Simulation summary

Task: estimate the HSE06@PBE result for GaAlB2N4 (Pmm2).
Answer: computed band gap 3.81 eV

Task: estimate the PW91 result for GaAlAsSb (P3m1).
Answer: computed smallest direct gap 0.284 eV

Q: What does GGA-PBE give for ordered Mg0.4Zn0.6O (Cm, No. 8) (remark: doubtful)?
A: The hole mass (harmonic mean over directions) is 0.727 m_e.

Q: What does LDA give for SrZn2Sb2 (P-3m1, No. 164) (under 2 GPa) (remark: doubtful)?
A: The density of states within about 0.2 eV of the Fermi level is 0.047 states/eV per atom.

Task: estimate the SevenNet-0 (machine-learned potential) result for CaMnIrP2 (I-4m2, No. 119) (remark: without LO-TO splitting).
Answer: highest zone-center phonon 379 cm-1

Q: What does EAM (force field) give for Fe4Co (R-3m, No. 166) ((0001) biaxial strain, ε = -1.2%)?
A: The energy relative to the unstrained cell is 2.919 meV/atom and the mean in-plane stress, positive in tension is -3.550 GPa.

Task: estimate the r²SCAN result for ZrZnSi (P-62m, No. 189).
Answer: computed band gap 0.00 eV

Task: estimate the LDA result for 2H-SnS2 (under 1.5 GPa).
Answer: volume 20.9 Å³/atom

Q: What does GGA-PBEsol give for CoAg2Al (P3m1, No. 156) (+1.5% [11-20] uniaxial strain)?
A: The density of states within about 0.2 eV of the Fermi level is 0.648 states/eV per atom, the mean Fermi velocity is 3.895 10⁵ m/s, the spin polarisation near the Fermi level is -37.90 %, the largest spin moment on one atom is 1.111 μB, the energy relative to the unstrained cell is 1.123 meV/atom and the uniaxial stress, positive in tension is 1.692 GPa.

Q: What does GGA-PBEsol give for PbGe3 (P-4m2, No. 115) (remark: without LO-TO splitting)?
A: The highest zone-center phonon is 241 cm-1.

Q: What does rev-vdW-DF2 give for Ge2VSbS5 (P3m1, No. 156)?
A: The volume is 20.3 Å³/atom.

Q: What does GGA-PBE give for ordered Cd0.25Zn0.75S0.5Se0.5 (P3m1, No. 156) (under 2 GPa)?
A: The volume is 22.5 Å³/atom.